At the HSE06 level, a Sn dopant on an In site in a sheet of In2Po5 (1 of 10 replaced) shows a calculated maximum gap around the Fermi energy of 0.684 eV and a calculated occupied-unoccupied gap of 0.000 eV.
According to PBEsol, a (10-10)-oriented surface of delafossite silver aluminum oxide (R-3m) (d_slab = 5.0 Å) has a work function φ of 5.00 eV.
According to DD-RSH-CAM, a Zr dopant on a Hf site in hafnium trisulfide (P21/m) (1 of 12 replaced) has a calculated maximum gap around the Fermi energy of 2.282 eV and a calculated occupied-unoccupied gap of 2.282 eV. Measurements on undoped HfS3 (ZrSe3 type, P21/m) find an optical gap of 2.8 eV (optical absorption).
At the r²SCAN level, Rh3Co4 (Imm2) shows a total magnetic moment per atom of 1.54 μB/atom.